Calculated properties

Ti8CN3 (Cmmm, no. 65) / DFT (PBEsol) / density of states within about 0.4 eV of the Fermi energy 0.533 states/eV per atom / modulus of rigidity (Hill average) 130.4 GPa / E_VRH 324.9 GPa / ν (Hill average) 0.246 / longitudinal sound speed in the polycrystalline material 8.849 km s⁻¹ / transverse acoustic velocity v_T in polycrystalline form 5.136 km s⁻¹